DFT results

1. PbNbO<sub>3</sub> (space group Pm-3m): TPSS ΔE<sub>f</sub> -2.05 eV atom⁻¹
2. InGaSe<sub>3</sub> (space group R32): r2SCAN+D3(BJ) (remark: doubtful: it includes the strain energy of another functional's geometry) ΔE<sub>f</sub> -0.57 eV atom⁻¹
3. YSc3InN5 (space group Cmmm): DFT-PBEsol ΔE<sub>f</sub> -1.53 eV atom⁻¹
4. CoNiGeS<sub>4</sub> (space group Cm): MACE-MPA-0 (machine-learned potential) ΔE<sub>f</sub> -0.30 eV atom⁻¹
5. millerite (NiS) (space group R3m): RPBE (remark: doubtful: it includes the strain energy of another functional's geometry) ΔE<sub>f</sub> -0.27 eV atom⁻¹; vs experimental value: formation enthalpy = -82 kJ/mol (millerite, 298.15 K)
6. HfZrCN (space group P3m1): DFT-PBE ΔE<sub>f</sub> -1.22 eV atom⁻¹
7. ordered InP<sub>0.5</sub>As<sub>0.5</sub> (space group R3m): WC ΔE<sub>f</sub> -0.20 eV atom⁻¹
8. Ta<sub>2</sub>CO (space group P-6m2): BLYP (remark: doubtful: it includes the strain energy of another functional's geometry) ΔE<sub>f</sub> -1.17 eV atom⁻¹
9. ordered NbZr<sub>0.5</sub>Ti<sub>0.5</sub>O<sub>4</sub> (space group P-42m): RPBE (remark: doubtful: it includes the strain energy of another functional's geometry) ΔE<sub>f</sub> -2.58 eV atom⁻¹
10. HoMnIn4 (space group Pmma): DFT-PBE ΔE<sub>f</sub> -0.09 eV atom⁻¹
11. Ga4PAs3 (space group P-43m): DFT-PBEsol ΔE<sub>f</sub> -0.33 eV atom⁻¹
12. NaLaTiO<sub>4</sub> (space group I4mm): SevenNet-l3i5 (machine-learned potential) ΔE<sub>f</sub> -2.96 eV atom⁻¹